Computed values

Lu on Hf's site next to Sn on Hf's site in monoclinic HfO2 (P21/c) (charge +1, spin 1, about C1 symmetry, nucleus: O with 3 Hf at 2.05 to 2.21 Å, 2.58 Å from the atom with the most spin) was studied in HSE, where its p-orbital spin population in the atom's PAW sphere equals 0.089 electrons.